Cu3Se4(01-15) slab (R-3m); r2SCAN+rVV10; work function φ 5.29 eV
La3Ni2N3(110) slab (I4/mmm), spin-paired calculation; r²SCAN; work function φ 2.45 eV
RhSn(101) slab (Pnma); r²SCAN; work function φ 4.51 eV
ZnCr2N3 (Immm), (001) surface; r²SCAN; work function φ 4.24 eV
ZnMn4N5(310) slab (I4/m); r²SCAN; work function φ 3.80 eV
NbZn2(11-20) slab (P63/mmc); r²SCAN; work function φ 4.55 eV
CdIr3O8 (Cmmm), (310) surface; r²SCAN; work function φ 6.18 eV
LaIrSb3(102) slab (Pbcm); r²SCAN; work function φ 4.10 eV
Sc5As4Te(105) slab (Immm); r²SCAN; work function φ 3.78 eV
Ti3ON (R-3), (0001) surface; r²SCAN; work function φ 4.41 eV
BaHg5 (P6/mmm), (10-10) surface; GGA-PBEsol; work function φ 3.95 eV
ZnGaAl2(201) slab (P4/mmm); r2SCAN+rVV10; work function φ 4.32 eV